{"formula": "ZrRuSb", "sg": "F-43m", "xc": "r²SCAN", "nearest-neighbour Ru–Sb distance [Å]": 2.73, "nearest-neighbour Zr–Ru distance [Å]": 2.73}
{"formula": "BaPt2As2", "sg": "#12", "xc": "r²SCAN", "nearest-neighbour Pt–As distance [Å]": 2.50, "nearest-neighbour Ba–As distance [Å]": 3.28}
{"formula": "TiTaMoRh", "sg": "#216", "xc": "r²SCAN", "nearest-neighbour Ta–Mo distance [Å]": 2.73, "nearest-neighbour Ti–Rh distance [Å]": 2.73}
{"formula": "V2MoMn", "sg": "#225", "xc": "r²SCAN", "nearest-neighbour V–Mn distance [Å]": 2.61, "nearest-neighbour V–Mo distance [Å]": 2.61}
{"formula": "Cs2BeF4", "sg": "#62", "xc": "r²SCAN", "nearest-neighbour Be–F distance [Å]": 1.55, "nearest-neighbour Cs–F distance [Å]": 2.97}
{"formula": "Sr4Pd2Zn", "sg": "Cm", "xc": "r²SCAN", "nearest-neighbour Pd–Zn distance [Å]": 2.63, "Pd–Pd nearest-neighbor distance [Å]": 2.89, "nearest-neighbour Sr–Pd distance [Å]": 3.07, "nearest-neighbour Sr–Zn distance [Å]": 3.15}
{"formula": "La4Pd12Ge", "sg": "#229", "xc": "r²SCAN", "nearest-neighbour Pd–Ge distance [Å]": 2.49, "Pd–Pd nearest-neighbor distance [Å]": 2.81, "nearest-neighbour La–Pd distance [Å]": 3.04}
{"formula": "MgPd8Pt2", "sg": "#12", "xc": "r²SCAN", "nearest-neighbour Mg–Pd distance [Å]": 2.74, "Pd–Pd nearest-neighbor distance [Å]": 2.75, "nearest-neighbour Pd–Pt distance [Å]": 2.76}
{"formula": "AgZn", "sg": "#63", "xc": "r²SCAN", "Zn–Zn nearest-neighbor distance [Å]": 2.57, "nearest-neighbour Ag–Zn distance [Å]": 2.69}
{"formula": "Tl2CePuS4", "sg": "#10", "xc": "r²SCAN+rVV10", "nearest-neighbour Pu–S distance [Å]": 2.81, "nearest-neighbour Ce–S distance [Å]": 2.85, "nearest-neighbour Tl–S distance [Å]": 3.22}
{"formula": "K2NpO2Cl4", "sg": "#12", "xc": "r²SCAN+U", "nearest-neighbour Np–O distance [Å]": 1.75, "nearest-neighbour Np–Cl distance [Å]": 2.67, "nearest-neighbour K–Cl distance [Å]": 3.25}
{"formula": "NaCuZrTe2S", "sg": "#12", "xc": "r²SCAN", "nearest-neighbour Cu–S distance [Å]": 2.29, "nearest-neighbour Cu–Te distance [Å]": 2.56, "nearest-neighbour Zr–S distance [Å]": 2.63, "nearest-neighbour Zr–Te distance [Å]": 2.89, "nearest-neighbour Na–S distance [Å]": 2.97}
{"formula": "C14H13AuClN3", "sg": "P-1", "xc": "r²SCAN+rVV10", "nearest-neighbour H–C distance [Å]": 1.08, "nearest-neighbour N–C distance [Å]": 1.33, "nearest-neighbour Au–C distance [Å]": 1.97, "nearest-neighbour Au–Cl distance [Å]": 2.31}
{"formula": "K2SeBr2Cl4", "sg": "I4/mmm", "xc": "r²SCAN+rVV10", "nearest-neighbour Se–Cl distance [Å]": 2.41, "nearest-neighbour Se–Br distance [Å]": 2.57, "nearest-neighbour K–Br distance [Å]": 3.51}
{"formula": "PdPt6Ag", "sg": "#38", "xc": "r²SCAN", "Pt–Pt nearest-neighbor distance [Å]": 2.69, "nearest-neighbour Pd–Pt distance [Å]": 2.73, "nearest-neighbour Pt–Ag distance [Å]": 2.76}
{"formula": "ScNpO4", "sg": "#65", "xc": "r²SCAN", "nearest-neighbour Np–O distance [Å]": 2.05, "nearest-neighbour Sc–O distance [Å]": 2.07}
{"formula": "C20H20Cl2N4PtS4", "sg": "#2", "xc": "r²SCAN+rVV10", "nearest-neighbour N–H distance [Å]": 1.04, "nearest-neighbour H–C distance [Å]": 1.08, "nearest-neighbour N–C distance [Å]": 1.35, "nearest-neighbour C–S distance [Å]": 1.71, "nearest-neighbour H–Cl distance [Å]": 2.09, "nearest-neighbour Pt–S distance [Å]": 2.32}
{"formula": "Cs3LiCe2Se6", "sg": "C2/m", "xc": "r²SCAN+rVV10", "nearest-neighbour Ce–Se distance [Å]": 2.86, "nearest-neighbour Li–Se distance [Å]": 2.94, "nearest-neighbour Cs–Se distance [Å]": 3.55}
{"formula": "K3In2RhO6", "sg": "#12", "xc": "r²SCAN", "nearest-neighbour Rh–O distance [Å]": 2.11, "nearest-neighbour In–O distance [Å]": 2.21, "nearest-neighbour K–O distance [Å]": 2.65}
{"formula": "Na3Sb3O6(AsO4)2", "sg": "#14", "xc": "r²SCAN", "nearest-neighbour As–O distance [Å]": 1.64, "nearest-neighbour Sb–O distance [Å]": 1.94, "nearest-neighbour Na–O distance [Å]": 2.30}
{"formula": "Sc6NiP2", "sg": "P-62m", "xc": "r²SCAN", "nearest-neighbour Sc–Ni distance [Å]": 2.60, "nearest-neighbour Sc–P distance [Å]": 2.76}
{"formula": "CrRu6Ga5", "sg": "#65", "xc": "r²SCAN", "nearest-neighbour Ru–Ga distance [Å]": 2.56, "nearest-neighbour Cr–Ru distance [Å]": 2.61}
{"formula": "chalcopyrite-ordered Ga2SbAs", "xc": "r²SCAN+rVV10", "nearest-neighbour Ga–As distance [Å]": 2.46, "nearest-neighbour Ga–Sb distance [Å]": 2.63}
{"formula": "La12Co6Sb", "sg": "#204", "xc": "r²SCAN", "Co–Co nearest-neighbor distance [Å]": 2.27, "nearest-neighbour La–Co distance [Å]": 2.77, "nearest-neighbour La–Sb distance [Å]": 3.74}
{"formula": "Y3Cu", "sg": "#63", "xc": "r²SCAN", "nearest-neighbour Y–Cu distance [Å]": 2.87}
{"formula": "CaZnGe", "sg": "#62", "xc": "r²SCAN", "nearest-neighbour Zn–Ge distance [Å]": 2.57, "nearest-neighbour Ca–Zn distance [Å]": 3.03}
{"formula": "Nb3Au2", "sg": "#139", "xc": "r²SCAN", "nearest-neighbour Nb–Au distance [Å]": 2.84, "Nb–Nb nearest-neighbor distance [Å]": 2.85}
{"formula": "Ba2ZnGe3", "sg": "#69", "xc": "r²SCAN", "nearest-neighbour Zn–Ge distance [Å]": 2.44, "nearest-neighbour Ba–Ge distance [Å]": 3.51}
{"formula": "RhZn2In", "sg": "#119", "xc": "r²SCAN", "nearest-neighbour Rh–Zn distance [Å]": 2.73, "nearest-neighbour Zn–In distance [Å]": 2.73}
{"formula": "Rb2LiVCl6", "sg": "#12", "xc": "r²SCAN+U+rVV10", "nearest-neighbour V–Cl distance [Å]": 2.39, "nearest-neighbour Li–Cl distance [Å]": 2.49, "nearest-neighbour Rb–Cl distance [Å]": 3.46}
{"formula": "C26H30N4S4", "sg": "P-1", "xc": "r²SCAN+rVV10", "nearest-neighbour C–H distance [Å]": 1.08, "nearest-neighbour C–N distance [Å]": 1.30, "C–C nearest-neighbor distance [Å]": 1.37, "nearest-neighbour C–S distance [Å]": 1.71}
{"formula": "CsYIn2Cl6", "sg": "#146", "xc": "r²SCAN+rVV10", "nearest-neighbour Y–Cl distance [Å]": 2.62, "nearest-neighbour In–Cl distance [Å]": 2.96, "nearest-neighbour Cs–Cl distance [Å]": 3.30}